DFT results

- a regular In-O bond near the interface of amorphous SiO2 on amorphous InGaZnO4 (model 2), 0.2 Å into the amorphous SiO2 from interface 2, total charge 0, reaction: In-O + H2 → In-H + H-O: DFT (r2SCAN) (remark: one path at one site in one model; may include a change elsewhere in the stack; only H's modes are counted; not checked against measurements) change in forward barrier height due to zero-point energy, for hydrogen 0.058 eV, forward-barrier shift from zero-point motion with deuterium 0.041 eV, ΔZPE‡_rev (H) -0.093 eV, zero-point vibrational energy correction to the reverse activation barrier, deuterium isotope -0.066 eV, ZPE correction to ΔE_rxn with ordinary hydrogen (protium) 0.151 eV, zero-point energy correction to the reaction energy, with deuterium 0.107 eV